DFT results

A chlorine substitutional on sulfur in orthorhombic CoAsS (Pmn2_1) (1 in 8) was studied in HSE06 hybrid DFT, where its density of states within about 0.4 eV of the Fermi level equals 0.324 states/eV per atom.
As substituting for Sn (site 3 of 8) in Sn8Ge7Si (P1) (1 in 16) was studied in vdW-DF-cx (remark: doubtful: it includes the strain energy of another functional's geometry), where its substitution energy equals 0.46 eV.
A (1 1 1) slab of cubic VPd3 intermetallic (Pm-3m) (11.1 Å film) was studied in DFT-LDA, where its magnetic moment equals 0.26 μB per atom.
A neutral As vacancy (site 1 of 3) in In2NAs (P1) (24-atom cell) was studied in r2SCAN meta-GGA, where its theoretical gap between filled and empty levels equals 0.000 eV.
Within BEEF-vdW, monoclinic In2AlN2Sb (Cm) is found to have a volume of 19.6 Å³ per atom.
trigonal NiCu3Al6 intermetallic (P3m1) was studied in PET-OMat-S (machine-learned potential) (remark: without LO-TO splitting), where its highest zone-center phonon equals 363 cm⁻¹.
trigonal magnesium chromium fluoride (MgCrF6) (P312) was studied in DFT (PBEsol), where its transverse speed of sound in a polycrystal equals 3.268 km/s and its elastic Debye temperature equals 480.8 K.
Within HSE03, a (11-20) slab of rhombohedral MgZr3Rh4 intermetallic (R-3m) (11.4 Å film) is found to have a density of states within about 0.2 eV of the Fermi level of 0.419 states/eV per atom.
A rhodium substitutional on copper in cubic Cu3N (1 in 24) was studied in r2SCAN meta-GGA, where its lattice constant a equals 3.795 Å, its mean distance from the doped site to its 2 nearest neighbours equals 1.987 Å and its change in volume per atom equals 0.455 %.
Within AM05, Mn substituting for Nb in NbRh (P4/mmm) (1 in 16) (remark: doubtful: it includes the strain energy of another functional's geometry) is found to have a substitution energy of 0.40 eV.
Within optB86b-vdW, a neutral indium monovacancy (site 4 of 4) in monoclinic indium gallium aluminum phosphide (In4GaAl3P8) (Pm) (32-atom cell) is found to have a theoretical widest gap near the Fermi level of 0.934 eV and a theoretical gap between filled and empty levels of 0.000 eV.
Ti2SiAsTe2 (P-4m2) was studied in r2SCAN+D3(BJ), where its density of states within about 0.2 eV of the Fermi level equals 0.333 states/eV per atom.
A (0 1 0) slab of orthorhombic TaRu3Co2Al4 intermetallic (Amm2) (6.3 Å film) was studied in DFT (PBEsol), where its surface energy equals 2.55 J/m².
Within HSE06 hybrid DFT, the (100) surface of Ta2Ru5As (Pbam) (5.4 Å film) (remark: doubtful: it includes the strain energy of another functional's geometry) is found to have a surface energy of 2.85 J/m².
Within r2SCAN meta-GGA, a (100) film of SrCo2Ga2 intermetallic (about 10 Å thick, with Cd for the outermost Ga) (remark: doubtful) is found to have a density of states within about 0.2 eV of the Fermi level of 0.544 states/eV per atom, a spin polarisation near the Fermi level of -2.74 % and a largest spin moment on one atom of 1.864 μB.
Within WC, GeP2 (Pa-3) (remark: doubtful: it includes the strain energy of another functional's geometry) is found to have a formation energy of 0.02 eV per atom.